With r2SCAN+U, we obtain for monoclinic KNaV4O9·2H2O (space group C2/c, monoclinic) an electron mass (at 6° from the normal to the bc plane) of 9.5 m_e.

Calculations on La4ZnIn2 (space group R-3m) with r2SCAN yield an elastic constant (C11) of 63.2 GPa, an elastic constant (C12) of 33.2 GPa, an elastic constant (C13) of 25.5 GPa, an elastic constant (C33) of 64.1 GPa, an elastic constant (C44) of 10.5 GPa and an elastic constant (C14) of -1.1 GPa.

With r2SCAN, we obtain for cubic Sr2RhPtZn6 (space group Fm-3m, cubic) a highest NQR line (Zn) of 12.2 MHz.

With r2SCAN, we obtain for tetragonal MnIr4 (space group I4/m, tetragonal) a mean Bader basin volume (Mn) of 9.1 Å³ and a mean Bader basin volume (Ir) of 15.3 Å³.

Calculations on triclinic Ti5O8 (space group P1, triclinic) with r2SCAN+U yield an effective density of valence states at 300 K of 2.5e+20 per cm³, a distance to the next valence band of its spin of 0.03 eV and a distance to the valence top of the other spin of 0.22 eV.

With r2SCAN+rVV10, we obtain for monoclinic CH4Co2O7P2 (space group C2/c, monoclinic) an elastic constant (C44) of 49.7 GPa, an elastic constant (C55) of 27.0 GPa, an elastic constant (C66) of 26.0 GPa, an elastic constant (C15) of -7.1 GPa, an elastic constant (C25) of 2.3 GPa and an elastic constant (C35) of 5.1 GPa.

Calculations on rhombohedral BaMg2In4Ga (space group R-3m, rhombohedral) with r2SCAN yield a colour CIELAB (L*) of 90, a colour CIELAB (a*) of -1, a colour CIELAB (b*) of 1 and a colour CIELAB (C*) of 2.

With r2SCAN, we obtain for tetragonal SrAg3Au (space group I4mm, tetragonal) a width of hyperbolic range of 0.00 eV and a mean interband ε2 from 800 to 2500 nm of 31.

Calculations on monoclinic AgAu8Ga2 (space group C2/m, monoclinic) with r2SCAN yield a states at Fermi level with spin-orbit coupling of 0.23 per eV per atom.

With r2SCAN, we obtain for TiNbZnSn (space group Pmmm) a shear modulus of 66.7 GPa, a Young's modulus of 172 GPa, a Poisson ratio of 0.29, a density of 7.79 g/cm³, a hydrostatic bulk modulus of 134 GPa and a universal anisotropy index of 1.5.

Calculations on monoclinic Hf3Zr2Ni2 (space group C2/m, monoclinic) with r2SCAN yield an elastic constant (C11) of 195 GPa, an elastic constant (C12) of 80.8 GPa, an elastic constant (C13) of 96.0 GPa, an elastic constant (C22) of 189 GPa, an elastic constant (C23) of 92.9 GPa and an elastic constant (C33) of 191 GPa.

With HSE06, we obtain for tetragonal ordered Cu3Ta0.5Nb0.5S4 (space group P-4m2, tetragonal) a computed band gap with spin-orbit coupling of 2.66 eV.

Calculations on tetragonal YTi2Ir2 (space group I4/mmm, tetragonal) with r2SCAN yield a shear modulus of 36.6 GPa, a Young's modulus of 102 GPa, a Poisson ratio of 0.39, a density of 9.85 g/cm³, a hydrostatic bulk modulus of 156 GPa and a universal anisotropy index of 0.52.

With r2SCAN, we obtain for orthorhombic Sc5Ir6Ga (space group Immm, orthorhombic) a field gradient Vzz (Ga) of -0.53 ×10²¹ V/m², a field gradient's asymmetry (Ga) of 0.41, a quadrupole coupling size (Ga) of 2.20 MHz and a highest NQR line (Ga) of 1.13 MHz.

With r2SCAN, we obtain for monoclinic Li3BiZn2O6 (space group C2/m, monoclinic) a quadrupole coupling size (Zn) of 3.25 MHz and a highest NQR line (Zn) of 0.947 MHz.

With r2SCAN+rVV10, we obtain for C17H18O2 (space group P21) a gap slope with pressure of -47.8 meV/GPa, a computed gap slope with log volume of 0.58 eV, a computed least direct gap slope with log volume of 0.51 eV and a hydrostatic bulk modulus of 12.1 GPa.